First-principles data

At the DFT-r2SCAN level, cubic rubidium hexabromostannate(IV) (remark: without LO-TO splitting) shows a highest-frequency Γ mode without LO–TO splitting of 212 1/cm.

According to DFT-r2SCAN, C49-titanium disilicide (remark: without LO-TO splitting) has a highest-frequency Γ mode without LO–TO splitting of 474 1/cm.

At the DFT-PBEsol level, tetragonal CaLa$_{2}$OSn [P4/mmm, #123] (remark: without LO-TO splitting) shows a highest-frequency Γ mode without LO–TO splitting of 330 1/cm.

At the DFT-r2SCAN level, rhombohedral Al$_{2}$In$_{2}$PSb$_{3}$ [R3m, #160] (remark: without LO-TO splitting) shows a highest-frequency Γ mode without LO–TO splitting of 417 1/cm.

According to DFT-PBEsol, tetragonal HfNi$_{2}$Si$_{2}$ [I4/mmm, #139] (remark: without LO-TO splitting) has a highest-frequency Γ mode without LO–TO splitting of 520 1/cm.

According to MACE-MPA-0 (machine-learned potential), orthorhombic Ag$_{3}$Pt$_{5}$ [Amm2, #38] (in the unit cell of Ag$_{3}$Au$_{5}$) (remark: without LO-TO splitting) has a highest-frequency Γ mode without LO–TO splitting of 137 1/cm.

At the DFT-PBEsol level, Be2HgZnS4 [Cm] (on the lattice of Be2HgZnSe4) (remark: without LO-TO splitting) shows a highest-frequency Γ mode without LO–TO splitting of 485 1/cm.

According to DFT-HSE06, Cd5SSeTe3 [R3m] (+0.8% uniaxial strain along [0001]) (remark: without LO-TO splitting) has a highest-frequency Γ mode without LO–TO splitting of 269 1/cm.

According to DFT-r2SCAN, TiB [Pnma] (remark: without LO-TO splitting) has a highest-frequency Γ mode without LO–TO splitting of 776 1/cm.

At the optPBE-vdW level, orthorhombic AsIn$_{4}$PSb$_{2}$ [Pmm2, #25] (remark: without LO-TO splitting) shows a highest-frequency Γ mode without LO–TO splitting of 264 1/cm.

At the DFT-PBEsol level, tetragonal GeS$_{5}$Sr$_{4}$ [I4, #79] (remark: without LO-TO splitting) shows a highest-frequency Γ mode without LO–TO splitting of 249 1/cm.

At the DFT-PBEsol level, cubic HgRbTeTl [F$\bar{4}$3m, #216] (remark: without LO-TO splitting) shows a highest-frequency Γ mode without LO–TO splitting of 96 1/cm.

According to PET-MAD-S 1.6+D3(BJ) (machine-learned potential), orthorhombic Cd$_{2}$MgSe$_{4}$Zn [Pmm2, #25] (remark: without LO-TO splitting) has a highest-frequency Γ mode without LO–TO splitting of 293 1/cm.

According to HSE12, orthorhombic AlFe$_{2}$Zr$_{2}$ [Immm, #71] (uniaxially strained by +3% along [100], zero transverse strain) (remark: without LO-TO splitting) has a highest-frequency Γ mode without LO–TO splitting of 321 1/cm.

At the PET-OMat-S (machine-learned potential) level, tetragonal LiPtTi$_{4}$ [P4/mmm, #123] (remark: without LO-TO splitting) shows a highest-frequency Γ mode without LO–TO splitting of 379 1/cm.

According to PBEsol+D3, Al2C [P63/mmc] (remark: without LO-TO splitting) has a highest-frequency Γ mode without LO–TO splitting of 662 1/cm.

At the SevenNet-l3i5 (machine-learned potential) level, cubic CHf$_{8}$N [Fm$\bar{3}$m, #225] (in the unit cell of Ti$_{8}$CN) (remark: without LO-TO splitting) shows a highest-frequency Γ mode without LO–TO splitting of 732 1/cm.

At the DFT-PBEsol level, cubic Cu$_{3}$PSe$_{4}$ (copper selenophosphate) [P$\bar{4}$3m, #215] (+1% equibiaxial strain in (001)) (remark: without LO-TO splitting) shows a highest-frequency Γ mode without LO–TO splitting of 306 1/cm.

According to PET-OMat-S (machine-learned potential), rhombohedral CoHfNiSi$_{3}$ [R3m, #160] (P = 4 GPa) (remark: without LO-TO splitting) has a highest-frequency Γ mode without LO–TO splitting of 351 1/cm.

At the DFT-r2SCAN level, tetragonal Cd$_{4}$MgTe$_{5}$ [I$\bar{4}$m2, #119] (-1% equibiaxial strain in (001)) (remark: without LO-TO splitting) shows a highest-frequency Γ mode without LO–TO splitting of 273 1/cm.

At the GFN1-xTB (tight binding) level, orthorhombic As$_{5}$Ga$_{6}$P [C222, #21] (remark: without LO-TO splitting) shows a highest-frequency Γ mode without LO–TO splitting of 301 1/cm.

At the DFT-r2SCAN level, CuAu-ordered copper aluminum selenide (remark: without LO-TO splitting) shows a highest-frequency Γ mode without LO–TO splitting of 391 1/cm.

At the DFT-PBEsol level, orthorhombic MoNi [Pmma, #51] (strained +6.75% in shear between [001] and [100]) (remark: without LO-TO splitting) shows a highest-frequency Γ mode without LO–TO splitting of 279 1/cm.

At the DFT-PBEsol level, tetragonal IrTiV$_{2}$ [P4$_{2}$/mmc, #131] (remark: without LO-TO splitting) shows a highest-frequency Γ mode without LO–TO splitting of 373 1/cm.

According to MACE-MPA-0 (machine-learned potential), monoclinic Hf$_{3}$S$_{8}$Sn [P2, #3] (remark: without LO-TO splitting) has a highest-frequency Γ mode without LO–TO splitting of 359 1/cm.

At the DFT-PBEsol level, rhombohedral Mg$_{2}$SeTe [R3m, #160] (under biaxial strain of -3.6% in the (0001) plane, other dimensions fixed) (remark: without LO-TO splitting) shows a highest-frequency Γ mode without LO–TO splitting of 327 1/cm.

According to DFT-r2SCAN, orthorhombic Ag$_{5}$Li [Pmmm, #47] (remark: without LO-TO splitting) has a highest-frequency Γ mode without LO–TO splitting of 303 1/cm.

According to DFT-PBEsol, rhombohedral BaCl$_{3}$ISr [R3m, #160] (remark: without LO-TO splitting) has a highest-frequency Γ mode without LO–TO splitting of 190 1/cm.

At the HISS level, tetragonal Cu$_{2}$S$_{4}$SiSr [I$\bar{4}$2m, #121] (+2.4% equibiaxial strain in (001)) (remark: without LO-TO splitting) shows a highest-frequency Γ mode without LO–TO splitting of 540 1/cm.

According to DFT-PBEsol, orthorhombic GeMoSi [F222, #22] (remark: without LO-TO splitting) has a highest-frequency Γ mode without LO–TO splitting of 362 1/cm.

At the DFT-PBEsol level, tetragonal AlNbNiRu [I$\bar{4}$m2, #119] (P = 6 GPa) (remark: without LO-TO splitting) shows a highest-frequency Γ mode without LO–TO splitting of 356 1/cm.

At the HSE06+D3(BJ) level, trigonal Nb$_{4}$S$_{9}$TeZr [P3m1, #156] (remark: without LO-TO splitting) shows a highest-frequency Γ mode without LO–TO splitting of 426 1/cm.